DFT results

compound & space group & system & functional & result \\
\hline
B19 WIr & Pmma & - & DFT (PBEsol) & density of states within about 0.2 eV of the Fermi energy 0.608 states/eV per atom; Fermi velocity averaged over the Fermi surface 5.886 10⁵ m/s \\
SrMg2PtGa(100) surface & I4mm & d_slab = 8.7 Å & DFT (PBEsol) & density of states within about 0.2 eV of the Fermi energy 0.548 states/eV per atom \\